When rock salt ZnO with S on 8.33% of the anion sites (stress-free, Zn48O44S4 cell) is calculated with r²SCAN (remark: the same calculation in r2SCAN+rVV10 missed its lab check), the energy relative to the wurtzite phase is 280.1 meV per formula unit.
When [Ga(C6H8N3O2)(H2O)3]2+ (solvent: water) (octahedral, singlet, ligand bound by 1 amine N, 1 carboxyl O and 1 ring N, protonated at ring N; ligand, in any protonation state: L-histidinate) is calculated with B3LYP-D4/C-PCM with no outer waters, the O-H bond length of the most positive H is 0.974 Å, the zero-point energy is 603.2 kJ/mol and the coordination number of Ga is 6.
When the dissociation of adsorbed HCHO into adsorbed HCO and H on Cl-precovered Ir(111) (7.8 Cl atoms per nm²) (1.03 nm² cell) is calculated with r²SCAN+rVV10//rev-vdW-DF2 (remark: the same calculation in rev-vdW-DF2 missed its lab check on clean surfaces' barriers; the layer rearranges into a higher form than its reference, and a lower one may exist; the search may have missed a lower arrangement of the layer; any barrier to entering the layer is left out), the energy of the transition state relative to the gas-phase reactant is -0.17 eV.
We ran r²SCAN on C on O's site near the interface of amorphous Al2O3 on β-Ga2O3(-201) (0.8 Å into the β-Ga2O3 from interface 1) (remark: one site in one model; a metastable level in HSE06; the defect moves or rebonds away from this site; includes a wider rearrangement of the stack; the same calculation in HSE06 missed its lab check) and found that its transition level above valence band of β-Ga2O3 (+6/+5) is 1.38 eV.
We ran r²SCAN on cleavage through a sheet of Al on Ga sites in the (10-10) plane of GaN (P63mc) (wurtzite structure, 1.51 Al per nm² or 1 per 4 primitive cells of the plane, neutral cell, cut between atomic planes 1.84 Å apart, with Ga and N outermost on both sides) (remark: not checked against measurements) and found that its change in the rigid work of separation per Al atom (from the pure crystal's) is 0.47 eV, its peak traction (in rigid separation) is 37.8 GPa and its relative change in the peak traction (from the pure crystal's) is 1.3 %.
When the reaction O-BCl2* + H2O → O-BCl(OH)* + HCl (co-reactant's ligand exchange; following O-H* + BCl3 → O-BCl2* + HCl; the grafted B is bonded to two O of the surface) on (-111) surface of monoclinic HfO2, hydroxylated with 2.3 terminal and 2.3 bridging OH per nm² (1.31 nm² cell) is calculated with r²SCAN+rVV10 (remark: other bonds change too; the reference surface relaxed to a lower form), the zero-point correction to the reaction energy (from the separated reactants to the separated products) is -0.01 eV.
When the metathesis reaction HfF4 + In(CH3)3 → Hf(CH3)F3 + In(CH3)2F in the gas phase is calculated with collision-limit rate theory on ωB97M-V//ωB97X-D3(BJ) (remark: not checked against measurements; no saddle was found, and the real rate may be far lower), the log10 of an upper bound on the reaction probability per collision (100 °C, high-pressure limit) is -12.5, the log10 of an upper bound on the reaction probability per collision (200 °C, high-pressure limit) is -9.7, the log10 of an upper bound on the reaction probability per collision (300 °C, high-pressure limit) is -7.9 and the log10 of an upper bound on the reaction probability per collision (400 °C, high-pressure limit) is -6.6.
We ran ωB97X-D3(BJ) on the transition state of the gas-phase ligand exchange NbH3Cl2 + SiH4 → NbH4Cl + SiH3Cl (singlet path) and found that its Si-Cl distance (forming bond) is 2.39 Å and its Si-Cl Mayer bond order (forming bond) is 0.61.
When Sc on Mg's site next to Sc on Mg's site in MgO (Fm-3m) (charge 0, spin 1, about D2h symmetry, nucleus: O with 4 Mg at 2.00 to 2.15 Å and 2 Sc at 2.17 Å, 2.17 Å from the atom with the most spin, mean of 2 alike) is calculated with DD-PBE0 on HSE06 geometries, the isotropic ¹⁷O hyperfine coupling a is 1.57 MHz, the axial ¹⁷O hyperfine coupling b (A∥ = a + 2b) is 2.15 MHz, the quadrupole coupling eQVzz/h of ¹⁷O is 0.92 MHz and the net spin on the atom (in its Voronoi cell) is 0.079 electrons.
When an O atom (bonded to 4 In; 3.53 Å from the defect) at an O vacancy holding one H (charge -1; as H on metal; the missing O was bonded to 4 In; nearest metals In at 1.7 Å, In at 2.4 Å, In at 2.5 Å, In at 2.5 Å and Zn at 2.8 Å) in amorphous indium-zinc oxide (2:1 In:Zn) is calculated with r²SCAN (remark: such values missed their lab check; a learned potential made the glass; it may ionize in a larger cell; metals trap two of the electrons, and in HSE06 such forms are almost never as stable as charge +1; includes a lasting rearrangement of the glass; the sign means little, as η is near 1), the quadrupole coupling C_Q of ¹⁷O is -2.56 MHz and the field-gradient asymmetry η is 0.99.
When osmium diffusing by the vacancy mechanism in rhodium silicide (RhSi) (Pnma) (on Rh's site, paired with a vacancy of Rh, axes b < a < c) is calculated with r²SCAN (remark: this method missed its lab check), the activation energy of diffusion at a fixed vacancy concentration is 3.09 eV.
When an O atom (bonded to 2 In and 2 Zn; to 1 In and 3 Zn without the defect; 2.80 Å from the defect) at interstitial H (charge -1; as H on metal; nearest metals Zn at 1.7 Å, Zn at 1.7 Å, Zn at 2.6 Å, Zn at 2.7 Å and Zn at 3.0 Å) in amorphous In-Ga-Zn oxide (In:Ga:Zn = 2:1:3) is calculated with r²SCAN (remark: such values missed their lab check; a learned potential made the glass; usually not the lowest form at this charge; includes a lasting rearrangement of the glass), the quadrupole coupling C_Q of ¹⁷O is 1.48 MHz and the field-gradient asymmetry η is 0.68.
We ran HISS on Tc_Ge in rutile GeO2 (P4_2/mnm) (net spin 1 μB at charge +2 and 2 μB at charge +1) (remark: such barriers missed their lab check, and real ones can be far lower) and found that its classical capture barrier from the configuration-coordinate curves (hole capture at charge +1) is 0.01 eV and its Marcus capture barrier (hole capture at charge +1) is 0.01 eV.
When N_i in tantalum carbide (Ta2C) (P-3m1) (most stable site, N next to 6 Ta and 2 C, N taken from NH3 with release of H2) is calculated with r²SCAN+rVV10 on rescaled r²SCAN geometries (remark: not checked against measurements), the solution energy (without zero-point energy) is -0.33 eV and the solution energy (with zero-point energy from r2SCAN) is -0.75 eV.
We ran DFT-LDA on polar orthorhombic (Pca21) ZrO2 with Sc on 12.5% of the cation sites and W on 6.25% of the cation sites (stress-free, one quasi-random Zr26Sc4W2O64 cell, single domain, axis 1 the long one and 3 along the polarization as counted from fluorite) (remark: not checked against measurements) and found that its elastic constant C44 is 83 GPa, its elastic constant C55 is 85 GPa and its elastic constant C66 is 120 GPa.
We ran ωB97X-D3(BJ) on the insertion channel of the gas-phase SiHCl + TiCl4 reaction leading to Ti(SiHCl2)Cl3 and found that its Ti-Cl distance (broken bond, in the product) is 3.68 Å, its Ti-Cl Mayer bond order (broken bond, in the product) is 0.05, its Ti-Si distance (new bond in the product) is 2.50 Å, its Ti-Si Mayer bond order (new bond in the product) is 0.93, its Si-Cl distance (new bond in the product) is 2.04 Å and its Si-Cl Mayer bond order (new bond in the product) is 1.18.
When the reaction N-InMe(NH2)* + NH3 → N-In(NH2)2* + CH4 (co-reactant's ligand exchange; following N-H* + InMe3 → N-InMe2* + CH4 and then N-InMe2* + NH3 → N-InMe(NH2)* + CH4; the grafted In is bonded to one N and two NH2 of the surface) on β-Si3N4(0001) with NH2 at 6.0 × 10¹⁴ cm⁻² and NH at 6.0 × 10¹⁴ cm⁻² (1.50 nm² cell) is calculated with r²SCAN+rVV10 (remark: charges from the smooth valence density), the Bader charge of the reacting In atom at the transition state is 1.71 e, the Bader charge of the reacting C atom at the transition state is -0.33 e, the Bader charge of the reacting N atom at the transition state is -1.36 e and the Bader charge of the reacting H atom at the transition state is 0.47 e.
When the reaction GeH2C4H9* → GeH3* + CH2C(CH3)2(g) (β-hydride elimination; the group's β H atom goes to the Ge atom that bore the alkyl) at the two atoms of one dimer (Ge-GeH2C4H9 and Ge-H) on otherwise H-covered Si(001)-2×1, with its top layer of Ge (2.36 nm² cell) is calculated with transition-state theory on HSE06-D3(BJ)//r²SCAN+rVV10 with a CCSD(T) cluster correction (remark: not checked against measurements), the log10 of the rate constant of crossing the barrier in s⁻¹ (400 °C) is -13.3, the log10 of the rate constant of crossing the barrier in s⁻¹ (600 °C) is -7.1, the log10 of the rate constant of crossing the barrier in s⁻¹ (800 °C) is -3.2 and the log10 of the rate constant of crossing the barrier in s⁻¹ (1000 °C) is -0.6.
We ran GGA-PBEsol on the band of the bend of OH bonded to Si (mixed with the bend of OH bonded to Mo; Mo-O stretch of O bonded to Mo; the higher in wavenumber of 2 such; one mode per cell) at the reacting site after the step O-MoOCl3* + H2O → O-MoOCl2(OH)* + HCl (earlier: MoOCl4 binds at O-H and loses Cl as HCl) on α-cristobalite SiO2(101) slab bearing 4.9 single silanols (≡Si-OH) per square nanometer of surface (1.6 nm² cell) (remark: not checked against measurements; the product may have lower forms; rough, from few k-points) and found that its infrared intensity (per cell, summed over both in-plane directions) is 180 km/mol.
When the recoil ejection of MoS from the surface of S/Mo(110) at a coverage of 7.2 atoms/nm² (kick along the outward normal to the group MoS as a whole with ligands that it shared with its neighbours, which has 10 Mo-Mo, 1 Mo-S and 3 S-Mo bonds to the surface and whose Mo lies 1.72 Å below the highest atom, 0.84 nm² cell at 0 K, one trajectory after a recoil of 11.58 eV) is calculated with r²SCAN molecular dynamics, the kinetic energy of the MoS along the normal (at 134.19 fs) is 1.80 eV, the kinetic energy of the MoS along the normal (at 167.7 fs) is 1.36 eV, the kinetic energy of the MoS along the normal (at 205.92 fs) is 1.07 eV and the kinetic energy of the MoS along the normal (at 244.14 fs) is 0.91 eV.
We ran PBE0-D3(BJ)/SMD//B3LYP-D4 on the aqueous cleavage of the Si-O bond of Si(OH)2F-OSi(OH)3 (a cluster model of SiO2) by H3PO4 (3 further explicit waters, etchant at 1 mol/L, associative path) (remark: this method missed its lab check) and found that its Gibbs energy of the reactant complex relative to the separated reactants (25 °C) is -6.6 kJ/mol and its Gibbs energy of the first intermediate relative to the separated reactants (adduct, 25 °C) is 16.4 kJ/mol.
We ran GGA-PBEsol on rock salt GaN with Mg on 16.7% of the cation sites and Sn on 16.7% of the cation sites (stress-free, one quasi-random Ga32Mg8Sn8N48 cell) (remark: the same calculation in r2SCAN+rVV10 missed its lab check) and found that its energy relative to the wurtzite phase is 532.2 meV per formula unit.
When Zr_Ni in nickel silicide (Ni2Si) (Pnma) (the lowest of the inequivalent sites, rich limits set by the pure elements or spontaneous vacancies, ignoring other compounds) is calculated with PBEsol on r²SCAN geometries (remark: not checked against measurements), the solution energy (Ni-rich, Zr from bulk Zr) is 1.09 eV and the solution energy (Si-rich, Zr from bulk Zr) is 0.15 eV.
When an In atom (bonded to 6 O at 2.06 to 2.39 Å) in amorphous In-Ga oxide (In:Ga = 1:5) (defect-free, quenched sample 4) is calculated with r²SCAN (remark: such values missed their lab check, which had only other elements; a learned potential made the glass; the sign means little, as η is near 1), the quadrupole coupling C_Q of ¹¹⁵In is -202 MHz and the field-gradient asymmetry η is 0.93.